{"compound": "MoVS2Se2", "space_group": "P-6m2", "system": "neutral Mo-on-Se antisite, 24-atom cell, from the pure elements", "method": "r2SCAN meta-GGA", "remark": "doubtful: it includes the strain energy of another functional's geometry", "defect formation energy [eV]": 3.73}
{"compound": "Y3Zr2N4", "space_group": "P-3m1, no. 164", "system": "Sn on the Zr site (Sn_Zr), site fraction 1/8", "method": "r2SCAN meta-GGA", "density of states within about 0.4 eV of the Fermi level [states/eV per atom]": 0.391}
{"compound": "SiAsS", "system": "neutral As-on-S antisite (As_S) in a sheet, calculated in a cell of 36 atoms", "method": "r2SCAN meta-GGA", "electron affinity [eV]": 4.90}
{"compound": "Ti2Au(001)", "space_group": "I4/mmm, no. 139", "system": "slab thickness = 22.3 Å", "method": "vdW-DF-cx", "density of states within about 0.2 eV of the Fermi level [states/eV per atom]": 1.028}
{"compound": "ZnMoF6", "space_group": "C2/m", "method": "HSE06+SOC", "net moment [μB/atom]": 0.25}
{"compound": "L12 TiRh3", "method": "vdW-DF-cx", "density of states within about 0.4 eV of the Fermi level [states/eV per atom]": 0.895}
{"compound": "Mg2Sc3Pd4(10-10)", "space_group": "P-3m1, no. 164", "system": "slab thickness = 7.9 Å", "method": "DFT (PBEsol)", "work function [eV]": 3.62}
{"compound": "YPtCuGa2", "space_group": "P4/nmm, no. 129", "system": "Au on the Pt site (Au_Pt), site fraction 1/6", "method": "HSE06 hybrid DFT", "density of states within about 0.4 eV of the Fermi level [states/eV per atom]": 0.395}
{"compound": "LaYNiCu", "space_group": "Amm2, no. 38", "method": "DFT (PBEsol)", "density of states within about 0.2 eV of the Fermi level [states/eV per atom]": 0.847}
{"compound": "NaGeP", "space_group": "P63mc", "system": "neutral P vacancy, 24-atom cell", "method": "r2SCAN meta-GGA", "mean outward shift of the defect site's first shell of neighbours [Å]": 0.073, "largest shift of a host atom [Å]": 0.132}
{"compound": "K2HfH2F4", "space_group": "Amm2, no. 38", "method": "optB86b-vdW", "mean electron mass [m_e]": 0.99}
{"compound": "AgCuSb(100)", "space_group": "I4/mmm, no. 139", "system": "slab thickness = 8.3 Å", "method": "BEEF-vdW", "work function [eV]": 4.54}